Calculated properties

1. beta-H2NiO2, 2D sheet, 1 layer: DFT-LDA ionization potential (IP) 2.17 eV
2. OsRuFe6C8 (osmium ruthenium iron carbide) in #146: vdW-DF-cx (remark: doubtful: the gap is so narrow that the bands may be inverted) effective mass of electrons 1.27 m₀
3. Pt4S2SbSe5 in #156, far pair: PBE+D3(BJ) lattice parameter a 7.513 Å, c-axis length 9.569 Å, minimum Sb–Sb separation 4.782 Å
4. SnTiSSe3 in #6: SCAN electronic DOS in a window of about ±0.4 eV centered on the Fermi energy 0.214 states/eV per atom
5. ordered Hg0.5Zn0.5Se in #160: Stillinger-Weber (force field) mean atomic volume 25.3 Å³/atom
6. Cd2SrPSb (11-20) surface in #156, 4.5 Å film: GGA-PBEsol specific surface energy 0.55 J/m2
7. LuGaO3 (lutetium gallium oxide) in #12, neutral Ga self-interstitial, 30-atom cell, from the pure elements: GGA-PBE (remark: doubtful: it includes the strain energy of another functional's geometry) formation energy 3.36 eV
8. IrMoO5 (iridium molybdenum oxide) in #38, (010) facet, 5.9 Å film: r²SCAN calculated bandgap energy 0.00 eV
9. B2 NiBe: DFT-LDA electronic DOS in a window of about ±0.2 eV centered on the Fermi energy 0.475 states/eV per atom, average band velocity magnitude at EF 4.607 10⁵ m/s
10. ZrNbN2 in P-3m1, Se substituting for N (next to 6 Nb), 1 in 16: PET-OMat-S (machine-learned potential) energy of substitution 4.10 eV
11. TaWS4 (tantalum tungsten sulfide) in #187, neutral W vacancy, 24-atom cell, from the pure elements: MACE-MPA-0 (machine-learned potential) (remark: doubtful: it includes the strain energy of another functional's geometry) formation energy 4.12 eV
12. ordered In0.75Ga0.25Se0.25S0.75 in #6: PBE+D3 (remark: doubtful: it includes the strain energy of another functional's geometry) mixing enthalpy with respect to Pm In3GaSe4 and Pm In3GaS4 4.178 meV per atom